Computed values

VWS3Se (P3m1), on the lattice of TaWS3Se
functional: v2-sregTM
net magnetization: 0.2 μB per atom

Ba2CuNiO4 (C2/m), -2% biaxial strain in the (001) plane
functional: PBEsol
net magnetization: 0.1 μB per atom

La3EuPo4 (Pm-3m, no. 221)
functional: PBEsol
net magnetization: 0.9 μB per atom

BaCu3O4 (Cmmm, no. 65), under biaxial strain of +3% in the (010) plane
functional: PBEsol
net magnetization: 0.1 μB per atom

Co4Mn3Fe (Im-3m)
functional: PBEsol
net magnetization: 2.1 μB per atom

Mn2NiPt9 (P-3m1), +2.4% biaxial strain in the (0001) plane
functional: PBEsol+SOC
net magnetization: 0.8 μB per atom

TaV2MoO6 (R3, no. 146), under 7.5 GPa
functional: r2SCAN+rVV10
remark: doubtful
net magnetization: 0.3 μB per atom

MnPtNi2 (C2/m)
functional: r²SCAN
net magnetization: 1.4 μB per atom

ZrNb2ReS8 (P3m1, no. 156), under biaxial strain of +1.6% in the (0001) plane
functional: r2SCAN+SOC
remark: doubtful: the cells may be in different spin or electronic states, so their differences needn't come from the stated change
net magnetization: 0.1 μB per atom

ZrTaFe2 (P4/mmm, no. 123), using the ZrTaRu2 cell parameters
functional: HSE06
net magnetization: 0.7 μB per atom

Ni2Ta4S7O5 (Amm2, no. 38)
functional: PBEsol
net magnetization: 0.1 μB per atom

HfCrSi2C4 (P3m1, no. 156), using the HfMoSi2C4 cell parameters
functional: WC
net magnetization: 0.2 μB per atom